First-principles data

N2H4 adsorbed on the (321) face of molybdenum with an existing adlayer of 1.8 acac/nm², 1.67 nm² cell, acac: acetylacetonate; rev-vdW-DF2 (remark: the layer has a lower arrangement that the search missed); nearest-neighbour N_ads–Mo_surf distance 2.29 Å; longest N-H bond length in the adsorbate 1.05 Å; nitrogen–nitrogen bond length in the adsorbate 1.45 Å